Simulation summary

V$_{12}$Al$_{3}$C$_{8}$ in P6$_{3}$/mcm, no. 193, dilute Si impurity by r2SCAN meta-GGA (remark: it replaces Al) => dissolution energy at saturation 0.19 eV, solute misfit volume -2.8 Å³ per solute atom
Zr$_{5}$CN$_{4}$ in R$\bar{3}$m, no. 166 by r2SCAN meta-GGA => formation energy -1.77 eV/atom
ZrCu$_{12}$ in I4/mmm, no. 139, neutral missing Cu atom (VCu), Wyckoff site 8f, x = 0.25, y = 0.25, z = 0.25, Cu-rich chemical potential by r2SCAN meta-GGA => formation energy E$_{f}$ 0.90 eV
CaSc$_{2}$TiO$_{6}$ in R3, no. 146, Al replacing Ti (AlTi) by r2SCAN with HSE06 band edges (remark: further charges may be stable) => E(0/-1) - E$_{VBM}$ 1.16 eV, E$_{CBM}$ - E(0/-1) 4.04 eV
ScSbTe$_{3}$ in Pnma, no. 62, (101) surface plane, Sb termination above a half layer of Te and Te by r2SCAN+rVV10 => surface energy per unit area 0.32 J/m^2
alpha-quartz SiO$_{2}$, interstitial H adjacent to Zr replacing Si (H$_{i}$–Zr$_{Si}$) by HSE06 hybrid DFT => metastable E(+1/0) - E$_{VBM}$ 5.60 eV, metastable E$_{CBM}$ - E(+1/0) 2.18 eV, metastable E(0/-1) - E$_{VBM}$ 4.22 eV, metastable E$_{CBM}$ - E(0/-1) 3.56 eV
Ag2CuFeF7 in C2/c, (11-1) surface, ending in Ag (out of Ag3Fe) over F and F, from the bulk band edges by r2SCAN+U => E$_{vac}$ − E$_{CBM}$ 5.23 eV
orthorhombic LaGaO$_{3}$ in Pnma, no. 62, La-on-Ga antisite defect (LaGa) by r2SCAN with HSE06 band edges => E(+1/0) - E$_{VBM}$ 0.95 eV, E$_{CBM}$ - E(+1/0) 4.46 eV